DFT results

With SevenNet-l3i5 (machine-learned potential), we obtain for HfNiGe (F4̄3m) a polycrystalline longitudinal sound velocity of 4.286 km s⁻¹, an aggregate shear-wave velocity V_S of 1.920 km s⁻¹ and a θ_D^el of 250.7 K.
With DD-r2SCANH, we obtain for SnGeSi₂O₈ (P2/m) a calculated largest gap near E_F of 6.070 eV and a calculated energy separation between the highest filled and lowest empty states of 6.070 eV.